{"compound": "wurtzite magnesium selenide", "space_group": "P6_3mc", "system": "+2.25% uniaxial strain parallel to [1-100]", "method": "r²SCAN", "strain energy per atom [meV/atom]": 2.018, "σ (uniaxial, tension positive) [GPa]": 1.127}